DFT results

O vacancy with 2 H added, near the interface between amorphous HfO$_{2}$ and the amorphous SiO$_{2}$ beneath it (model 2), within non-crystalline HfO$_{2}$, 0.3 Å from interface no. 1 by HSE06 (remark: one site in one model; the passivant doesn't stay bonded at the defect) => net spin moment (charge state +4) 0.00 μB